Calculated properties

PdRh2Cr (space group P4/mmm)
functional: r2SCAN
ρλ along the worst axis: 15.7 ×10⁻¹⁶ Ω m²

Hf2Ce5O12 (space group C2/m)
functional: r²SCAN+U
ρλ along the worst axis: 322 ×10⁻¹⁶ Ω m²
transport spin polarisation: 100 %

CoPd6Zn5 (space group Immm)
functional: r2SCAN
ρλ along the worst axis: 19.0 ×10⁻¹⁶ Ω m²
transport spin polarisation: 28 %

ordered ScAs0.5P0.5 (space group P4/mmm)
functional: r2SCAN
ρλ along the worst axis: 63.5 ×10⁻¹⁶ Ω m²

Sn2GaCa8 (space group C2/m)
functional: r2SCAN
ρλ along the worst axis: 66.2 ×10⁻¹⁶ Ω m²
transport spin polarisation: 21 %

Ga3Cu8Ca3 (space group C2/m)
functional: r2SCAN
ρλ along the worst axis: 19.2 ×10⁻¹⁶ Ω m²

Zr8Fe3Cu (space group C222)
functional: r2SCAN
ρλ along the worst axis: 23.4 ×10⁻¹⁶ Ω m²
transport spin polarisation: 29 %

AgCu3Sr4 (space group Pmm2)
functional: r2SCAN
ρλ along the worst axis: 32.0 ×10⁻¹⁶ Ω m²

Y4ZrIr5 (space group P4/mmm)
functional: r2SCAN
ρλ along the worst axis: 30.0 ×10⁻¹⁶ Ω m²

AuPt2Sc (space group P4/mmm)
functional: r2SCAN
ρλ along the worst axis: 62.9 ×10⁻¹⁶ Ω m²

Eu2SiN3 (space group Cmce)
functional: r2SCAN
ρλ along the worst axis: 80.4 ×10⁻¹⁶ Ω m²
transport spin polarisation: 100 %

YPd2Zn (space group P63/mmc)
functional: r2SCAN
ρλ along the worst axis: 17.8 ×10⁻¹⁶ Ω m²